Simulation summary

Crystal	Symmetry	System	Method	Remark	Result	measured
monoclinic Si₃Se₂O₄	C2, No. 5	Ge_Si (4-fold site), 1/9 substitution	DFT (PBE)	-	calculated widest gap near the Fermi level 1.649 eV; calculated gap between filled and empty levels 1.649 eV	-
InGaAlAs₃	-	(100)-cut slab, thickness ≈ 8 Å, indexed as {100} in the underlying tetragonal cell, P substituted for the outermost As	DFT (PBEsol)	-	electron affinity 4.2 eV	-
trigonal SnSTe	P3m1, No. 156	N_S (site 1 of 2), 1/8 substitution	rev-vdW-DF2	doubtful: it includes the strain energy of another functional's geometry	substitution energy 2.7 eV	-
hexagonal SnSSe	P6₃mc, No. 186	neutral Sᵢ, 24-atom supercell, +1.6% in-plane biaxial strain, (0001)-oriented in the ordered crystal's frame, pure-element reservoirs	DFT-LDA	doubtful: it includes the strain energy of another functional's geometry	formation energy 0.5 eV	-
CrB-type nickel monoboride	-	neutral V_Ni, 24-atom host supercell	DFT (PBEsol)	-	mean outward shift of the defect site's first shell of neighbours -0.009 Å; largest shift of a host atom 0.085 Å	-
orthorhombic Fe₅Ni	Cmmm, No. 65	-	EAM (force field)	-	lowest optical phonon at the zone centre (negative if imaginary) 111.0 cm⁻¹	-
orthorhombic MgSn₃O₄	Pmm2, No. 25	2D sheet, 1-layer-thick film	r2SCAN+D3(BJ)	-	cleavage energy 0.4 J/m²	-
cubic RuAg₂(111) surface	Fm3̄m, No. 225	10.8 Å slab	DFT (PBE)	-	mean distance to the nearest neighbour 2.669 Å; distance between the film's outermost nuclei 8.617 Å; shortest distance between two atoms 2.637 Å	-
rhombohedral Au₃Ag	R3̄m, No. 166	neutral V_Au (site 1 of 4), 32-atom host supercell	DFT (PBEsol)	doubtful	density of states within about 0.4 eV of the Fermi level 0.354 states/eV per atom	-
tetragonal PbCaTiRuO₆	I4̄, No. 82	-	MACE-MPA-0 (machine-learned potential)	-	volume 12 Å³ per atom	-
LuTlPI	-	S_I in a sheet, 11.1% S-doped	AM05	doubtful	work function 5.1 eV	-
ScAlTa2O8	Imm2	P substituting for O (site 1 of 4), 1 in 24	mBJ	-	net spin moment of the cell 1 μB; largest spin moment on one atom 0.390 μB	-
rhombohedral Al₅N₂P₂As(112̄0) surface	R3m, No. 160	7.1 Å slab	RPBE	-	electron affinity 3.6 eV	-
HfZrO4	P21/m	-	HSE06@PBE	-	calculated band gap 6.3 eV	-
orthorhombic potassium chloride	Immm, No. 71	neutral V_Cl, 32-atom supercell at -1% (110) epitaxial strain	r2SCAN meta-GGA	-	calculated widest gap near the Fermi level 4.497 eV; calculated gap between filled and empty levels 0.720 eV	undoped KCl (phase not stated): band gap 8.5 eV (approximate, exciton absorption not clearly separated, optical absorption)
orthorhombic ordered In₀.₅Ga₀.₅N(010) surface	Pmc2₁, No. 26	17.5 Å slab	DFT (PBEsol)	-	electron affinity 4.7 eV	-